1. a single Pt adatom at an A step (with a square microfacet) of Os(0001): r2SCAN+rVV10 first-neighbor distance to Os at the foot of the step 2.61 Å, AIM atomic charge at the step's foot -0.40 e, magnitude of the Hirshfeld-partitioned spin moment at the step foot 0.00 μ_B